First-principles data

Compound  Symmetry  Case  Method  Remark  ΔE_f [eV per atom]  experimental value
Au4Rb3CsO4  Imm2  -  PBEsol  -  -0.83  -
Y6AsBi4Sb  C2  -  r²SCAN  -  -1.29  -
HgInAu4Ag2Mg4  P2/m  -  PET-MAD-S 1.6 (machine-learned potential)  -  -0.38  -
PtIrTi  P63/mmc  -  HSE06  doubtful: it includes the strain energy of another functional's geometry  -0.91  -
In3La12Mg  P4/mmm  -  HSE06  -  -0.28  -
Sc8Ta  I4/mmm  -  r2SCAN+SOC  -  0.09  -
vacancy-ordered double perovskite cesium hexachlorotellurate  Fm-3m  -  PBEsol  -  -1.41  -
BiIn5Mg2  Pbam  -  PBEsol  -  -0.05  -
CuCo3La2As4  P-4m2  -  HSE06  -  -0.82  -
Cd3AlPd12  Im-3m  -  LAK  doubtful: it includes the strain energy of another functional's geometry  -0.29  -
Cd4ZnS4Te  I-4m2  -  r²SCAN  -  -0.76  -
WMoNb2S6Se2  P1  -  r2SCAN+D3(BJ)  -  -1.07  -
Al4AsSb3  I-42m  -  MACE-MPA-0 (machine-learned potential)  -  -0.23  -
GaAl4N3As2  P1  -  r²SCAN  -  -0.84  -
CaIrB  C2/m  -  PET-OMAD-S (machine-learned potential)  doubtful  -0.50  -
Ge4Si9C  Cm  -  BEEF-vdW  doubtful: it includes the strain energy of another functional's geometry  0.13  -
Hf2S2TeSe  -  sheet  PET-MAD-S 1.6 (machine-learned potential)  -  -1.53  -
Sn6Cu5Au  P-3m1  -  r²SCAN  -  -0.02  -
MnWTa2  Pmma  -  PBEsol  -  -0.14  -
Al3Ir  P63/mmc  -  r2SCAN-L  -  -0.69  -
In2IrBa  R3m  -  r²SCAN  -  -0.41  -
Zr3HfSn4S12  Pm  -  r²SCAN  -  -1.30  -
CaPtP  P63/mmc  -  r²SCAN  -  -1.26  -
low-temperature orthorhombic sodium cyanide  Pmmn  -  PET-MAD-S 1.6 (machine-learned potential)  -  -0.34  NaCN (cubic, Fm-3m): formation enthalpy = -90 kJ/mol (298 K)
hexagonal cuprous phosphide  -  -  HSE06  doubtful: it includes the strain energy of another functional's geometry  -0.10  formation enthalpy = -151 kJ/mol (hexagonal, 298 K)
Sc3SeS2  Immm  -  PBEsol  -  -1.90  -
Sn3Pd2RhYLa2  Amm2  -  r2SCAN+SOC  doubtful: it includes the strain energy of another functional's geometry  -0.99  -
GaIn4BP6  Cm  -  r²SCAN  -  -0.22  -
HgAlGaTe2Se2  P1  -  HSE06  -  -0.58  -
Zn5S3Se2  Immm  -  PBEsol  -  -0.50  -
HgLiRb2F6  Fm-3m  -  LDA  -  -2.55  -
MnHfSb2  P-3m1  -  HSE06  doubtful: it includes the strain energy of another functional's geometry  -0.38  -